An O atom (in C5HF6O2, which has no bond to the surface; bonded to C; accepting an H bond from N; one of 2 alike) of reacted hexafluoroacetylacetone (enol) (split into C5HF6O2 (with no bond to the surface) and H (on N)) on Si3N4 (amorphous, 4.3 NH2 + 4.3 NH per nm²) (coverage 0.86 per nm²) was studied in PBEsol ΔSCF on r2SCAN+rVV10 geometries (remark: not checked against measurements; one small patch, and a learned potential made the glass; the surface is metastable, as it has a lower form; other products may be lower), where its core-level O 1s binding-energy shift (relative to O bonded to C in gaseous Hhfac) equals -3.67 eV. Within CCSD(T)//ωB97X-D3(BJ), gaseous InI (name: indium monoiodide) (remark: not checked against measurements; the ion may have a lower form) is found to have a first adiabatic ionization energy of 8.77 eV. A Mo interstitial defect in beta-Ga2O3 [C2/m] (in the growth that favours it most, with chemical potentials relative to the elements of -0.08 eV for Mo) was studied in r2SCAN with HSE06 band edges (remark: a lower state may be missing; an unsure finite-size correction; not checked against measurements), where its formation energy at the VBM for charge state +6 equals -9.41 eV, its formation energy at the VBM for charge state +5 equals -8.42 eV, its formation energy at the VBM for charge state +4 equals -6.99 eV, its formation energy at the VBM for charge state +3 equals -4.15 eV and its defect formation energy with EF halfway between the VBM and CBM equals 1.40 eV. the gas-phase protolysis Pt(MeCp)(CH3)3 + N2H4 → Pt(NH2NH)(CH3)3 + MeCpH (MeCpH: 1-methylcyclopentadiene) was studied in ωB97X-D3(BJ), where its new Pt–N bond length in the first product equals 2.06 Å, its Pt–N Mayer bond order in the first product (new bond) equals 0.97, its Hirshfeld charge q(Pt) in the first product equals 0.51 e, its H–C internuclear separation for the new bond in the second-listed product equals 1.11 Å and its Mayer bond index for the H-C bond formed in the second product equals 0.92. Within HSE06 hybrid DFT, interstitial O in amorphous In-Ga oxide (In:Ga = 1:1) (at a site where it rests at charge 0 as a peroxide ion, with O bonded to Ga at 1.93 Å, Ga at 1.94 Å, and O bonded to Ga at 1.98 Å, In at 2.15 Å, Fermi level at the conduction band minimum, against ½O2) (remark: a learned potential made the glass; not checked against measurements, and a related check on crystals missed; one site in one model; includes a lasting rearrangement of the glass) is found to have a ΔEf (charge -2) of -1.41 eV. The reaction MoOCl4* + H2 → MoHOCl3* + HCl on amorphous Al2O3 with 7.2 OH per nm², carrying the product of MoCl5 → MoCl4* + Cl* (with one of the surface's O pulled off it and onto the Mo in the product's settled form, so that the unit has no bond to the surface) (1.11 nm² cell, gas at 10 Pa) was studied in transition-state theory on rev-vdW-DF2//r2SCAN+rVV10 (remark: not checked against measurements; one patch of a glass that a learned potential made; the precursor's own reaction is doubtful; the slab has a lower form), where its log10 of net reaction events per site per second at 150 °C, disregarding competing reactions equals -10.0, its log10 of net reaction events per site per second at 250 °C, disregarding competing reactions equals -7.2, its log10 of net reaction events per site per second at 350 °C, disregarding competing reactions equals -5.5 and its log10 of net reaction events per site per second at 450 °C, disregarding competing reactions equals -4.3. Within transition-state theory on rev-vdW-DF2//r2SCAN+rVV10, tris(dimethylamino)silane adsorbed on a full inhibitor layer of butanethiol (bound by BuSH → C4H9* + S* + ½ H2; 2.7 per nm²) on bare W(110) (1.48 nm² cell, gas at 10 Pa) (remark: not checked against measurements; with estimated vibrations) is found to have a base-10 logarithm of the equilibrium fractional coverage of the intact adsorbate at 250 °C, without reactions of -7.4. Within HSE06 on r2SCAN geometries, an O atom (bonded to 2 Ga and 1 Zn; 1.69 Å from the defect) at interstitial H (charge -1; as a hydroxyl; nearest metals Zn at 2.4 Å, Zn at 2.4 Å, Zn at 2.5 Å, In at 2.7 Å and Ga at 2.8 Å) in amorphous-phase InGaZnO4 (remark: such values missed their lab check; a learned potential made the glass; metals trap two of the electrons, and in HSE06 such forms are almost never as stable as charge +1; includes a lasting rearrangement of the glass; the sign means little, as η is near 1) is found to have a ¹⁷O quadrupole coupling constant (C_Q) of -3.81 MHz. An O atom (bonded to 2 In, 1 Ga and 1 Zn; 3.52 Å from the defect) at interstitial H (charge +1; as a hydroxyl; nearest metals Zn at 2.5 Å, Zn at 2.5 Å, In at 2.7 Å, Zn at 2.7 Å and In at 3.0 Å) in amorphous 2:1:3 indium-gallium-zinc oxide was studied in HSE06 on r2SCAN geometries (remark: such values missed their lab check; a learned potential made the glass), where its ¹⁷O quadrupole coupling constant (C_Q) equals 2.83 MHz. Within PBEsol on HSE06 geometries, a Fe dopant on a Si site in alpha-quartz O2Si (charge -1, spin 5/2, about C2 symmetry, nucleus: O with 2 Si at 1.60 to 1.62 Å, 4.34 Å from the atom with the most spin, mean of 2 alike) is found to have an isotropic part of the ¹⁷O hyperfine tensor of -1.26 MHz, an anisotropic ¹⁷O hyperfine coupling constant b (A∥ = a + 2b) of -0.22 MHz, an e²qQ/h for ¹⁷O of -4.98 MHz and a site spin magnetisation (Voronoi-cell integration) of 0.005 electrons. An In atom (bonded to 5 O at 2.04 to 2.42 Å) in amorphous-phase In2O3 (defect-free, quenched sample 2) was studied in r2SCAN with semicore states (remark: such values missed their lab check, which had only other elements; a learned potential made the glass), where its indium-115 quadrupolar coupling C_Q equals 101 MHz. Mg-Si co-doped wurtzite AlN with 8.33% Mg and 8.33% Si on the cation sites (stress-free, one quasi-random Al40Mg4Si4N48 cell) was studied in r2SCAN meta-GGA (remark: the same calculation in r2SCAN+rVV10 missed its lab check), where its high-frequency relative permittivity ε∞ perpendicular to c equals 4.20 and its ion-clamped dielectric constant parallel to c equals 4.40. the transition state of the gas-phase reaction Hf(CH3O)(MeCp)2(CH3) + Si(NH2)4 → Hf(NHSi(NH2)3)(CH3O)(MeCp)2 + CH4 (singlet path; second reactant: a molecular model of an amino group; surface modeled: silicon nitride) was studied in ωB97X-D3(BJ), where its imaginary-mode wavenumber (magnitude) equals 1324 cm^-1, its Hf–H bond length (additional bond between the reactants) equals 2.17 Å, its Hf-H MBO (additional reactant–reactant bond) equals 0.22 and its net Hirshfeld charge on the first reactant moiety equals 0.04 e. Within a collision-limit estimate on ωB97M-V//PBE0-D3(BJ), the gas-phase reaction Al(iPr)Cl2 → AlCl2 + iPr (remark: not checked against measurements) is found to have a log10 of an upper bound on the high-pressure rate constant in s⁻¹ at 200 °C of -15.3, a log10 of an upper bound on the high-pressure rate constant in s⁻¹ at 300 °C of -9.3 and a log10 of an upper bound on the high-pressure rate constant in s⁻¹ at 400 °C of -5.1. Within rev-vdW-DF2//r2SCAN+rVV10, the reaction Zn* + F* + Hhfac(g) → Zn(hfac)* + HF(g) at the added Zn atom (originally bonded to 5 F) on ZnF2(110) with one added ZnF2 unit (1.65 nm² cell) (remark: not checked against measurements) is found to have a reaction energy of ligand uptake of -0.73 eV. the gas-phase dissociative electron attachment e⁻ + SiF3(NHMe) → SiF3 + NHMe⁻ was studied in r2SCAN-D4//ωB97X-D3(BJ) (remark: not checked against measurements), where its 0 K thermochemical limit for the reaction equals 4.21 eV.